* orthorhombic Cu2GeSe3, (100)-oriented surface, 7.9 Å film: DFT (r2SCAN) mean distance to the nearest neighbour 2.353 Å, distance between the film's outermost nuclei 6.530 Å, shortest distance between two atoms 2.328 Å